DFT results

Within PBE+D3, a 2D slab of BiSbTe3 (double layer, interlayer rotation 180°, Te over a subsurface Te site) (remark: doubtful) is found to have an EA of 4.3 eV.
A 2D slab of SiSSe (bilayer, parallel stacking, Se over Se) was studied in r2SCAN+D3(BJ) (remark: doubtful), where its EA equals 5.5 eV.
Within DFT-PBE, MnNiSeTe (space group P3m1) is found to have a volume of 19 A^3/atom.
Within MACE-MPA-0+D3(BJ) (machine-learned potential), Mg2Zn2S3Se (space group Cm) (2 + 2 superlattice) is found to have a volume of 22 A^3/atom.
MgZnHgTe3 (space group Imm2, no. 44) was studied in PET-OMAD-S (machine-learned potential), where its G_Hill equals 13.82 GPa, its Young's modulus E in the Hill approximation equals 37.23 GPa, its highest Gamma-point phonon wavenumber of the calculated cell equals 268.1 cm^-1, its Poisson's ratio (Voigt–Reuss–Hill average) equals 0.347, its polycrystalline longitudinal sound velocity equals 3.181 km/s and its transverse sound velocity vt of the polycrystalline aggregate equals 1.538 km/s.
A 2D slab of tungsten disulphide (two monolayers in the same orientation, sulfur above tungsten) was studied in PBE+D3(BJ), where its bilayer E_bind per unit area equals 0.527 J/m².
Within DFT (LDA), SrBaHfSnO6 (space group P4mm, no. 99) (periodic 1/1 multilayer) is found to have a volume of 14 A^3/atom.
CoNiGeSi (space group Pmn21) (2 + 2 superlattice) was studied in DFT-PBE, where its mass density equals 7.132 g/cm3, its average nearest-neighbour interatomic distance equals 2.311 angstrom, its a-axis length equals 3.180 angstrom, its lattice constant b equals 10.82 angstrom, its unit cell dimension c equals 5.908 angstrom and its mean separation ⟨d⟩ between nickel and its 10 closest neighbors equals 2.560 angstrom.